Crystal & Case & Theory & Remark & Result \\
\hline
F-terminated α-quartz SiO$_{2}$(0001) (9.7 F/nm²) & etch step (*O)SiF3 + ClF3(g) → *OClF2 + SiF4(g) (ClF3 breaking the last Si-O back bond; once the site has reacted with 1 HF), in-plane cell area of 1.44 nm² & HSE06-D3(BJ)//r2SCAN+rVV10 with a ωB97M-V cluster correction & not checked against measurements & E$_{ads}$ of the reactant (negative if bound) -0.18 eV; ΔE$_{rxn}$ with reactants and products at infinite separation 0.12 eV; energy change on forming the adsorbed products from the separated reactants -0.10 eV \\
H-terminated Ge(111) with one H per top-layer Ge atom & etch step (*Ge)GeH2(OH) + H(g) → *Ge• + GeH3(OH)(g) (H• breaking the last Ge-Ge back bond), cell area 1.25 nm² & r2SCAN+rVV10 & not checked against measurements & reactant adsorption energy before reaction (negative means binding) -0.05 eV; ΔE (separated reactants → separated products) -0.97 eV; energy of the adsorbed product state with respect to the separated reactants -1.22 eV; desorption energy of the volatile product 0.26 eV \\
bare Si(001)-(2×1) surface, biaxial strain +1.5% & reaction Ge2H6(g) → GeH3* + GeH3* (dissociative adsorption; the two halves go to facing atoms of two dimer rows) at whichever two nearby dimer atoms give the lowest path (bare Si and bare Si), surface supercell of 2.44 nm² & rev-vdW-DF2//r2SCAN+rVV10 & not checked against measurements & reactant adsorption energy (negative if bound) -0.71 eV \\